Within BEEF-vdW, a Zn_Co center (11-fold site) in Co5 Ge3 Mn1 in P6_3/mcm, no. 193 (substitution level 1/20) (remark: not the ground state; doubtful: the cells may differ in a second way, such as a distortion that only some of them made, so their differences needn't come from the stated change) is found to have a density of states within about 0.4 eV of the Fermi level of 0.922 states/eV per atom, a spin polarisation near the Fermi level of -28.42 % and a net spin moment of the cell of 22.67 μB.
Within MACE-MPA-0+D3(BJ) (machine-learned potential), Ca1 I6 K1 Sb1 in P312, no. 149 (remark: without LO-TO splitting) is found to have a highest zone-center phonon frequency of 185 cm-1.
Within r²SCAN, the (110) surface of MgAg2In in Fm-3m (7.0 Å film) is found to have a work function of 4.29 eV.
O3 Ru1 Sr1 in I4/mcm, no. 140 was studied in PBEsol+DMFT, where its largest lasting moment of a d shell in the paramagnet equals 1.189 μB and its largest instantaneous moment of a d shell equals 1.841 μB.
Within r2SCAN+SOC, a Hf_Ca center in Ca2 Ge3 Pd4 Si1 in C222, no. 21 (substitution level 1/6) (remark: doubtful: it includes the strain energy of another functional's geometry) is found to have a substitution energy of 1.45 eV.
Within SevenNet-l3i5 (machine-learned potential), Cu1 La2 Sn6 in Amm2, no. 38 is found to have a lowest optical phonon at the zone centre (negative if imaginary) of -38.85 cm⁻¹.
Mo2 S6 Ta1 in Cm, no. 8 was studied in GGA-PBEsol, where its density of states within about 0.2 eV of the Fermi level equals 0.305 states/eV per atom.
Within MS1, a neutral C_B center in B2 C2 Mg1 in Pnnm, no. 58 (supercell size: 60 atoms, reference: pure elements) (remark: doubtful: it includes the strain energy of another functional's geometry) is found to have a formation energy of 1.82 eV.
Within r²SCAN, Ga3AlAsSb3 in Pmm2 is found to have a computed widest gap near the Fermi level of 0.492 eV and a computed gap between filled and empty levels of 0.492 eV.
Within HSE, As1 Bi1 Li2 Mg2 in P-4m2, no. 115 is found to have a formation energy of -0.67 eV/atom.
A neutral Vac_Pt center (site 3 of 4) in Cu2 Mo1 Pt9 in P4/mmm, no. 123 (supercell size: 48 atoms, reference: pure elements) was studied in r2SCAN+D3(BJ), where its formation energy equals 1.74 eV.
PbIn2O4 in Fd-3m was studied in GGA-PBEsol, where its volume equals 15.2 Å³/atom.
Within LDA, Al1 Ga2 Li3 O6 in C2/m, no. 12 (remark: doubtful: it includes the strain energy of another functional's geometry) is found to have an energy of mixing from LiAlO2 and LiGaO2 in the R-3m structure of 7.704 meV/atom.
Within MACE-MPA-0 (machine-learned potential), a La_Gd center in fergusonite GdTaO4 in C2/c, no. 15 (substitution level 1/4) is found to have a substitution energy of -0.04 eV.
Within r2SCAN+D3(BJ), a two-dimensional (2D) nanosheet of Mo1 Re1 S4 in Pm, no. 6 (2L) is found to have an electron affinity of 4.52 eV.
A Pd_Pt center in Pt1 Zn7 in Fm-3m, no. 225 (x_Pd = 25%) was studied in r2SCAN+SOC, where its density of states within about 0.4 eV of the Fermi level equals 0.233 states/eV per atom.